The reaction Si-CH3 + H2S → Si-SH + CH4 of one molecule with one Si-CH3 bond in carbon-doped oxide (SiCOH) with two CH3 for every three Si (amorphous Si<sub>27</sub>C<sub>18</sub>O<sub>45</sub>H<sub>54</sub> model) (representative scissile bond of 1.84 Å, attacked Si center bearing 3 O and 1 C, departing C bearing 3 H and 1 Si, angled 111°, 111° and 111° from that bond) was studied in r²SCAN+rVV10 (remark: this method missed its lab check on reaction energies; the glass is a bond-switching model), where its Gibbs free energy of reaction at 25 °C with the byproduct released to the gas phase and each gas at 1 bar equals -0.55 eV, its Gibbs free energy of reaction at 400 °C with the byproduct released to the gas phase and each gas at 1 bar equals -0.50 eV and its Gibbs free energy of reaction at 900 °C with the byproduct released to the gas phase and each gas at 1 bar equals -0.43 eV. The reaction Si-CH3 + HBr → Si-Br + CH4 of one molecule with one Si-CH3 bond in amorphous Si<sub>36</sub>N<sub>22</sub>C<sub>28</sub>H<sub>54</sub> (SiCN:H, [H] = 39 at.%) (representative scissile bond of 1.86 Å, attacked Si center bearing 2 N and 2 C, departing C bearing 3 H and 1 Si, angled 110°, 110° and 113° from that bond) was studied in r²SCAN+rVV10 (remark: this method missed its lab check on reaction energies; the glass is a bond-switching model), where its Gibbs free energy of reaction at 25 °C with the byproduct released to the gas phase and each gas at 1 bar equals -1.15 eV, its Gibbs free energy of reaction at 400 °C with the byproduct released to the gas phase and each gas at 1 bar equals -1.11 eV and its Gibbs free energy of reaction at 900 °C with the byproduct released to the gas phase and each gas at 1 bar equals -1.02 eV.